## ordered Ga₀.₂₅Al₀.₇₅As₀.₂₅Sb₀.₇₅ [Cm], biaxial ε_∥ = +1%, (100) plane
HSE06@PBE results
calculated min. direct gap: 0.940 eV

## ZrHfAs₃Se [P4mm], biaxial ε_∥ = +3%, (110) plane
LDA results
electronic density of states near the Fermi level (within about 0.2 eV): 0.202 states/eV per atom
strain-induced change in total energy: 26.88 meV atom⁻¹
mean in-plane stress (negative in compression): 7.279 GPa

## ordered W₀.₅Mo₀.₅ [R-3m]
PET-MAD-S 1.6 (machine-learned potential) results
average volume per atom: 16.3 Å3/atom

## GaMn₃N [P4/mmm]
PBEsol results
remark: not the ground state; doubtful: the cells may be in different spin or electronic states, so their differences needn't come from the stated change
electronic density of states near the Fermi level (within about 0.4 eV): 0.914 states/eV per atom
maximum atom-resolved spin moment: 1.515 μB
experimental value: GaMn3N (cubic, Pm-3m): ordered moment 2.34 μB (for Mn, 4.2 K)